Calculated properties

We ran r²SCAN on an orthorhombic ordered Ge0.75Si0.25O2(100) slab (Immm) and found that its specific surface energy is 1.2 J m⁻².
We ran r²SCAN+U on a monoclinic Pb2WO5(310) slab (C2/m) and found that its specific surface energy is 0.3 J m⁻².
We ran r²SCAN on the (10-11) surface of CaZrO2 (P63/mmc) and found that its specific surface energy is 1.3 J m⁻².
When a rhombohedral K3Sr2P(0001) slab (R-3m) is calculated with r²SCAN, the specific surface energy is 0.1 J m⁻².
We ran r²SCAN on an orthorhombic RhGa3(011) slab (Cmcm) and found that its specific surface energy is 1.2 J m⁻².
When a tetragonal HfZrCu(101) slab (I4mm) is calculated with r²SCAN, the specific surface energy is 2.1 J m⁻².
We ran r²SCAN on a cubic TlTe(100) slab (Fm-3m) and found that its specific surface energy is 0.2 J m⁻².
When the (11-21) surface of Zr3NiRuRhIn3 (P-6) (no spin) is calculated with r²SCAN, the specific surface energy is 1.5 J m⁻².
We ran r²SCAN on a monoclinic Pb4Sn2TaSbO13(110) slab (C2) and found that its specific surface energy is 1.1 J m⁻².
We ran r²SCAN on an orthorhombic KNaPtTe(010) slab (Pmmn) and found that its specific surface energy is 0.3 J m⁻².
We ran r²SCAN on a tetragonal AgGaAlP5(103) slab (I-4) (remark: may be polar) and found that its specific surface energy is 0.7 J m⁻².
We ran GGA-PBEsol on a hexagonal Ti2MoC2O(10-10) slab (P6_3/mmc) and found that its specific surface energy is 2.1 J m⁻².